DFT results

compound	space group	system	theory	energy of formation [eV/atom]
orthorhombic VWBC	Pmn2$_{1}$	1/1 SL	PET-OMat-S (machine-learned potential)	-0.04